Calculated properties

Compound & Symmetry & Functional & Remark & Energy of mixing from TlHF2 and InHF2 in the R-3m structure [meV/atom] \\
\hline
TlIn$_{2}$H$_{3}$F$_{6}$ & #12 & HISS & doubtful: it includes the strain energy of another functional's geometry & -0.092 \\